DFT results

crystal	case	method	remark	result
H-terminated Si(110) (except at the reaction site)	reaction SiCl3* + H* → SiCl2* + HCl(g) (elimination from an adsorbed fragment; the group's Cl leaves with the other site's H, and its Si atom bonds to that site) at two bonded surface atoms (Si-SiCl3 and Si-H), cell area 1.25 nm²	r2SCAN+rVV10	-	saddle-point distance R(Cl···H) of the bond formed in the reaction 1.75 Å; Si-Si distance at the transition state (a bond that the reaction forms) 2.55 Å; TS bond length of the scissile Si-Cl bond 2.78 Å; TS bond length of the scissile Si-H bond 1.78 Å; lower limit of the transition-state imaginary vibrational frequency 648 cm^-1
otherwise H-covered Si(001)-2×1, with its top three layers of Ge	reaction Cl* + H* → HCl(g) (recombinative desorption) at neighbouring atoms of two dimers in one row (Ge-Cl and Ge-H), 2.36 nm² supercell	r2SCAN+rVV10	the saddle may be that of another motion	TS distance between the Cl and H atoms that become bonded 1.32 Å; TS bond length of the Ge–H bond that is cleaved 2.34 Å; TS bond length of the Ge–Cl bond that is cleaved 3.91 Å; lower limit of the transition-state imaginary frequency 141 cm^-1
Ge(001)-2×1, otherwise covered with H, at −1.5% in-plane strain	reaction Cl* + H* → HCl(g) (recombinative desorption) with one atom from each of two neighbouring top atoms that aren't dimerised (GeH-Cl and GeH-H), 2.48 nm² supercell	r2SCAN+rVV10	-	TS distance between the Cl and H atoms that become bonded 1.46 Å; TS bond length of the Ge–H bond that is cleaved 1.94 Å; TS bond length of the Ge–Cl bond that is cleaved 2.84 Å; lower limit of the transition-state imaginary frequency 431 cm^-1
otherwise clean silicon (001)-2×1 surface with one antimony atom just beneath the site	reaction Cl* + H* → HCl(g) (recombinative desorption) at neighbouring atoms of two dimers in one row (Si-Cl and Si-H), 2.36 nm² supercell	r2SCAN+rVV10	the saddle may be that of another motion	TS distance between the Cl and H atoms that become bonded 1.33 Å; TS bond length of the Si–H bond that is cleaved 2.31 Å; TS bond length of the Si–Cl bond that is cleaved 3.64 Å; lower limit of the transition-state imaginary frequency 18 cm^-1
H-passivated Si0.25Ge0.75(001)-2×1, except at the reaction site	reaction Cl* + H* → HCl(g) (recombinative desorption) at the two atoms of one dimer (Si-Cl and Si-H), 2.51 nm² supercell	r2SCAN+rVV10	one random arrangement of the alloy	TS distance between the Cl and H atoms that become bonded 1.32 Å; TS bond length of the Si–H bond that is cleaved 2.40 Å; TS bond length of the Si–Cl bond that is cleaved 3.40 Å; lower limit of the transition-state imaginary frequency 18 cm^-1
stepped (000-1) surface of 4H-SiC (bilayer step height), all other surface sites capped by H	reaction SiH2Cl* + H* → SiH2* + HCl(g) (elimination from an adsorbed fragment; the group's Cl leaves with the other site's H, and its Si atom bonds to that site) at two neighbouring atoms of a step's edge (Si-SiH2Cl and Si-H), 2.62 nm² supercell	r2SCAN+rVV10	-	TS distance between the Cl and H atoms that become bonded 1.72 Å; transition-state interatomic distance of the Si–Si bond made in the reaction 2.72 Å; TS bond length of the Si–Cl bond that is cleaved 3.07 Å; TS bond length of the Si–H bond that is cleaved 1.97 Å; lower limit of the transition-state imaginary frequency 759 cm^-1